crystal & symmetry & system & functional & remark & result \\
\hline
Al6Re & Cmcm & interstitial N next to a vacancy of Al, vacancy on the 8e Al site, in a hole beside the vacant site & r2SCAN & not checked against measurements & formation energy relative to that of N's most stable site (extreme Al-rich limit, where a native defect costs no energy) 2.35 eV; formation energy relative to that of N's most stable site (extreme Re-rich limit, where a native defect costs no energy) 1.84 eV; formation energy relative to that of N's most stable site (chemical potentials midway between their two extremes) 2.07 eV \\
ZrSi2 & Cmcm & off-center N on Si's site, the 4c Si site whose nearest neighbor is Si at 2.39 Å & r2SCAN & not checked against measurements; only metastable, as the same atoms are lower as a pair & formation energy relative to that of N's most stable site (extreme Zr-rich limit, where a native defect costs no energy) 0.17 eV; formation energy relative to that of N's most stable site (extreme Si-rich limit, where a native defect costs no energy) 2.33 eV; formation energy relative to that of N's most stable site (chemical potentials midway between their two extremes) 0.17 eV \\
PtAl$_{2}$ & #225 & off-center N on the Pt site & r2SCAN & not checked against measurements; a lower pair with a displaced host atom isn't counted & formation energy relative to that of N's most stable site (extreme Pt-rich limit, where a native defect costs no energy) 0.36 eV \\